We ran PET-OMAD-S (machine-learned potential) on the (10-10) surface of V2N3 [P-3m1] (9.6 Å film) and found that its specific surface energy is 2.35 J/m2.

When wurtzite AlP (10-10) [P6_3mc] (t_film = 6.7 Å) is calculated with PBE, the specific surface energy is 0.77 J/m2.

In experiments on bulk CdSe (zincblende, F-43m), the band gap is 1.7 eV (300 K). When zinc blende CdSe (110) [F-43m] (t_film = 4.3 Å) is calculated with HSE06@PBE, the computed minimum direct band gap is 2.693 eV.

When ordered Cd0.5Zn0.5Te (11-20) [R3m] (t_film = 9.0 Å) is calculated with PBEsol, the electron affinity is 3.80 eV.

We ran r2SCAN on anti-CdI2-type CTa2 (11-20) (t_film = 7.7 Å) and found that its work function φ is 3.56 eV.

When ordered Ga0.8Al0.2As (100) [Imm2] (t_film = 6.0 Å) is calculated with HSE06@PBE, the ionization energy is 5.43 eV.

When a (11-20) slab of MgCa (around 7 Å thick, {110} surface in the parent cubic setting, substitutional Sr on the outermost Ca sites) is calculated with PBE, the ⟨dNN⟩ is 3.326 Å, the thickness excluding van der Waals radii is 6.315 Å and the first-neighbor distance from a substitutional site to the film's host atoms is 3.639 Å.

We ran r2SCAN+D4 on a two-dimensional structure of In4TeSeS2 [Pm] (1-layer) (remark: doubtful) and found that its ionization energy is 6.05 eV.

When Zr4CN (010) [Cmmm] (t_film = 11.5 Å) is calculated with PBEsol, the work function φ is 3.23 eV.

In the lab, undoped TiO2 (rutile, P42/mnm) shows a band gap of 3.0 eV. When a neutral O vacancy defect in rutile TiO2 (biaxial ε∥ = -1% on (001), 48 atoms/cell) is calculated with HSE06, the computed largest gap near EF is 2.636 eV, the computed E_LUMO − E_HOMO is 0.000 eV, the net magnetic moment of the simulation cell (spin only) is 2 μB and the maximum site-projected spin moment is 0.277 μB.

We ran HSE06@PBE on a two-dimensional structure of YOCl and found that its ionization energy is 8.46 eV.

When a neutral Zr interstitial in ZrTiCSe [R3m] (28-atom cell) is calculated with PBEsol, the largest host-atom relaxation distance is 0.761 Å.